HP3-silicon(IV) sulfide by HSE06 → calculated smallest valence-to-conduction band separation at the same k-point 4.33 eV
Li2 Mg2 Si1 Sr2 Te3 [#6] by DD-r2SCANH with spin-orbit coupling → excess of the smallest direct bandgap over the fundamental bandgap at the DD-r2SCANH level 0.06 eV
Bi2 La2 Mg3 Ni1 O24 Sb2 Sr4 Ta2 [#2] by r2SCANh → calculated smallest valence-to-conduction band separation at the same k-point 4.65 eV, ρ 7.14 g cm⁻³, energy relative to the most stable decomposition products 18 meV per atom
AuBe5-type UNi$_{5}$ by r2SCAN → atomic volume 13 A^3/atom